{"compound": "pristine rhodium (111) substrate", "system": "adsorbed product of the step Ni(CO)4 → Ni(CO)3* + CO*, 1.01 nm⁻² coverage", "method": "r²SCAN on r²SCAN+rVV10 geometries", "remark": "the product may have lower forms", "surface work function in the presence of the adsorbate [eV]": 5.76}
{"compound": "pristine tantalum (110) substrate", "system": "reacted MgCp2 (split into C10H8Mg (on Ta) and 2 × H (on Ta)), 0.81 nm⁻² coverage", "method": "r²SCAN on r²SCAN+rVV10 geometries", "remark": "other products may be lower", "surface work function in the presence of the adsorbate [eV]": 3.61}
{"compound": "bare TiN(100)", "system": "adsorbed product of the step ZrCl4 → ZrCl3* + Cl*, coverage 0.86 per nm²", "method": "r²SCAN on r²SCAN+rVV10 geometries", "remark": "the product may have lower forms", "surface work function in the presence of the adsorbate [eV]": 3.79}
{"compound": "Ru(0001), with a quarter layer of O in hcp hollows (2×2)", "system": "intact adsorbed SOCl2, coverage 0.99 per nm²", "method": "r²SCAN on r²SCAN+rVV10 geometries", "remark": "at best metastable, as a reacted form is lower", "surface work function in the presence of the adsorbate [eV]": 5.09}